Computed values

- slab model of the orthorhombic Pca21 ZrO2 (001) surface (free-standing, 6 cation layers), polar axis c, with 1 × (O²⁻ added on the positive face and O²⁻ taken off on the negative face) per 27 Å² cell, faces named by its polarization as cut: HSE06 on r²SCAN+rVV10 geometries (remark: not checked against measurements; the film left that phase as it relaxed, and what it became depends on the search; the k-mesh can miss a band edge) ionisation energy of the positively polarised face 7.77 eV, ionization energy of the negative polar surface 8.04 eV, electron affinity of the positive polar surface 2.72 eV, E_vac − E_CBM at the negative polar face 2.99 eV, theoretical VBM–CBM gap (counting any surface states) 5.05 eV
- t-HfO2 (101) slab in vacuum (P42/nmc, 6 cation layers), indexed on a 3.6 × 3.6 × 5.2 Å cell, bare, doped with 2 N for O and 1 O vacancy per 45 Å² cell, dopants in the second cation layer: one-shot HSE06 on r²SCAN+rVV10 orbitals and geometries (remark: not checked against measurements; the doped film is only metastable; the k-mesh can miss a band edge) ionisation potential of the dopant-side surface 6.61 eV, ionization potential on the side away from the dopants 7.61 eV, electron affinity (EA) at the face closest to the dopants 1.66 eV, electron affinity of the far surface 2.67 eV, theoretical VBM–CBM gap (counting any surface states) 4.94 eV
- substrate-free film of 6 cation layers cut parallel to (10-10) from a wurtzite-type GaN crystal (P63mc), (2×1) surface cell of 33 Å², 2 HCl adsorbed per side: one-shot HSE06 on r²SCAN+rVV10 orbitals and geometries (remark: not checked against measurements; sensitive to the arrangement of H; the k-mesh can miss a band edge) ionisation potential averaged over the two faces 7.75 eV, average electron affinity (EA) of the top and bottom surfaces 4.72 eV, theoretical VBM–CBM gap (counting any surface states) 3.03 eV
- slab model of the monoclinic Hf0.5Zr0.5O2 (001) surface (P21/c, free-standing, 6 cation layers), ordering: alternating Hf/Zr planes, added O (as peroxide): 2 per face per cell, cell area: 27 Å²: one-shot HSE06 on r²SCAN+rVV10 orbitals and geometries (remark: not checked against measurements; the k-mesh can miss a band edge) ionization energy of the surface with the higher vacuum level 8.47 eV, ionisation energy on the lower-vacuum-level side 8.44 eV, χ (face with higher E_vac) 3.88 eV, electron affinity χ at the face with the lower vacuum level 3.85 eV, theoretical VBM–CBM gap (counting any surface states) 4.59 eV
- brookite TiO2(001) (Pbca, free-standing slab, 6 cation layers), orientation given for a 9.2 × 5.4 × 5.1 Å bulk cell, top and bottom each with 1 × (O exchanged for 2 F) per 50 Å²: r²SCAN+rVV10 (remark: the same calculation in HSE06 missed its lab check; the k-mesh can miss a band edge) IP (bulk VBM, average of both sides) 7.78 eV